DFT results

- Pd$_{3}$Li$_{10}$Si$_{2}$ (Cm, No. 8): the learned potential PET-MAD, at its own relaxed structure and not DFT's MLIP-optimized volume 14.32 Å3/atom, formation energy after relaxation with a machine-learned potential only -0.381 eV atom⁻¹, ML-predicted energy above hull at the ML-relaxed geometry 16 meV per atom
- NaRbCsSb (F$\bar{4}$3m, No. 216): a learned potential, which relaxed it where DFT didn't MLIP-optimized volume 37.05 Å3/atom, formation energy after relaxation with a machine-learned potential only -0.465 eV atom⁻¹, ML-predicted energy above hull at the ML-relaxed geometry 39 meV per atom
- Pb$_{5}$Hg$_{7}$Pd$_{2}$Rh$_{4}$ (Cm, No. 8): the learned potential PET-MAD, at its own relaxed structure and not DFT's MLIP-optimized volume 21.91 Å3/atom, formation energy after relaxation with a machine-learned potential only -0.099 eV atom⁻¹, ML-predicted energy above hull at the ML-relaxed geometry 46 meV per atom
- BiCsO$_{3}$ (Pm$\bar{3}$m, No. 221): the learned potential PET-MAD, at its own relaxed structure and not DFT's MLIP-optimized volume 16.40 Å3/atom, formation energy after relaxation with a machine-learned potential only -1.054 eV atom⁻¹, ML-predicted energy above hull at the ML-relaxed geometry 184 meV per atom
- V$_{2}$Zr$_{3}$Si$_{3}$B (P6$_{3}$/mcm, No. 193): a learned potential, which relaxed it where DFT didn't MLIP-optimized volume 15.07 Å3/atom, formation energy after relaxation with a machine-learned potential only -0.781 eV atom⁻¹, ML-predicted energy above hull at the ML-relaxed geometry 89 meV per atom
- FeTiSiO5 (C2/c): a learned potential, which relaxed it where DFT didn't MLIP-optimized volume 11.19 Å3/atom, formation energy after relaxation with a machine-learned potential only -2.785 eV atom⁻¹, ML-predicted energy above hull at the ML-relaxed geometry 24 meV per atom
- mercury(I) oxide (Pccn, No. 56): the learned potential PET-MAD, at its own relaxed structure and not DFT's MLIP-optimized volume 21.55 Å3/atom, formation energy after relaxation with a machine-learned potential only -0.241 eV atom⁻¹, ML-predicted energy above hull at the ML-relaxed geometry 29 meV per atom
- WNb$_{2}$TaSe$_{2}$ (P4mm, No. 99): the learned potential PET-MAD, at its own relaxed structure and not DFT's MLIP-optimized volume 19.05 Å3/atom, formation energy after relaxation with a machine-learned potential only -0.545 eV atom⁻¹, ML-predicted energy above hull at the ML-relaxed geometry 93 meV per atom